{"compound": "Ir2CuAl4", "space_group": "R-3m", "method": "DFT-r2SCAN", "unit-cell edge length a [Å]": 4.212, "unit-cell parameter c [Å]": 19.96, "mass density [g/cm³]": 9.027, "avg. NN distance rNN [Å]": 2.503, "minimum distance from Ir to its nearest neighbors [Å]": 2.477, "maximum distance from Ir to its first-shell neighbors [Å]": 2.882}